Computed values

compound & space group & method & result \\
\hline
tetragonal Mo$_{2}$Ca$_{2}$NO$_{5}$ & P4/mmm, tetragonal & GGA-PBEsol & computed band-gap energy 0.00 eV \\
Pb3HfMn2O9 & P-3m1 & r²SCAN & direction-averaged hole mass m$_{h}$ (harmonic mean) 0.586 m0; largest atomic spin magnetic moment 2.723 μ_B \\